First-principles data

HISS run on V_Si near the SiO2/Si0.75Ge0.25(110) interface (Si0.75Ge0.25 pseudomorphic to Si), 2.9 Å from interface 1 on the Si0.75Ge0.25 side (remark: one site in one model; a metastable level in HSE06; includes a wider rearrangement of the stack; the carrier is trapped on other atoms nearby; its rebonding leaves an atom further out short of a bond; the same calculation in HSE06 missed its lab check) finished: trap energy E_T − E_V for the 0/-1 transition, with respect to the Si0.75Ge0.25 valence band = 0.95 eV